First-principles data

Formula; Case; Method; Remark; Core-level Zr 3d5/2 binding energy (from the vacuum level of the adsorbate-free surface, calibrated to one measured line) [eV]
pristine monoclinic ZrO2(-111); "surface Zr atom (bonded to 6 O, and to N of the adsorbate; 1.4 Å below the adsorbate-free surface's top heavy atom; one of 2 alike) beside intact adsorbed N2H4, θ = 0.75 nm⁻²"; HSE06 ΔSCF on r2SCAN+rVV10 geometries; "its lab check passed, but had no case like this; its calibration, in a metal, may not carry over; less sure for a transition metal in a compound"; 186.80